## Ruddlesden–Popper Ba3Zr2O7
DFT (PBE) results
c33: 205.0 GPa
c44: 53.17 GPa
isotropic Poisson ratio (VRH): 0.268
polycrystalline longitudinal sound velocity: 5.875 km s⁻¹
vt (polycrystal): 3.309 km s⁻¹
elastic Debye temperature θD: 431.9 K

## tetragonal Sc2GaN3 (P4/mmm), on the lattice of Sc2AlN3
DFT (r2SCAN) results
c33: 449.5 GPa
c44: 177.4 GPa
isotropic Poisson ratio (VRH): 0.219
polycrystalline longitudinal sound velocity: 9.372 km s⁻¹
vt (polycrystal): 5.623 km s⁻¹
elastic Debye temperature θD: 846.2 K

## 2H-SiC, started as wurtzite
DFT (PBEsol) results
c33: 545.2 GPa
c44: 150.0 GPa
total energy with respect to the P63mc structure: 2.92 meV/atom
isotropic Poisson ratio (VRH): 0.174
HV (empirical estimate): 27.89 GPa
polycrystalline longitudinal sound velocity: 12.07 km s⁻¹
measured: SiC (alpha, P63mc): Poisson's ratio = 0.14 (ceramic, 298 K, hot-pressed); SiC (phase not stated): longitudinal speed of sound = 12099 m/s (ceramic); SiC (α, P63mc): Vickers hardness = 2500 kgf/mm² (pressureless-sintered dense commercial ceramic)

## trigonal AlIn2N3 (P-3m1)
DFT (r2SCAN) results
c33: 449.9 GPa
c44: 115.7 GPa
isotropic Poisson ratio (VRH): 0.258
polycrystalline longitudinal sound velocity: 7.077 km s⁻¹
vt (polycrystal): 4.041 km s⁻¹
elastic Debye temperature θD: 597.7 K

## ScGaO3 (R32)
DFT (PBE) results
c33: 274.2 GPa
c44: 68.92 GPa
isotropic Poisson ratio (VRH): 0.315
polycrystalline longitudinal sound velocity: 7.651 km s⁻¹
vt (polycrystal): 3.973 km s⁻¹
elastic Debye temperature θD: 595.3 K

## trigonal Ga5AlN6 (P3m1)
r²SCAN+rVV10 results
c33: 406.2 GPa
c44: 99.92 GPa
isotropic Poisson ratio (VRH): 0.259
HV (empirical estimate): 17.56 GPa
polycrystalline longitudinal sound velocity: 7.921 km s⁻¹
vt (polycrystal): 4.515 km s⁻¹

## tetragonal Zn4SnSiO8 (I-4)
DFT (PBEsol) results
c33: 147.4 GPa
c44: 43.03 GPa
isotropic Poisson ratio (VRH): 0.377
polycrystalline longitudinal sound velocity: 5.528 km s⁻¹
vt (polycrystal): 2.461 km s⁻¹
elastic Debye temperature θD: 358.0 K

## GaBAs2 (P-4m2)
DFT (r2SCAN) results
c33: 190.7 GPa
c44: 87.69 GPa
isotropic Poisson ratio (VRH): 0.201
HV (empirical estimate): 11.10 GPa
polycrystalline longitudinal sound velocity: 6.073 km s⁻¹
vt (polycrystal): 3.717 km s⁻¹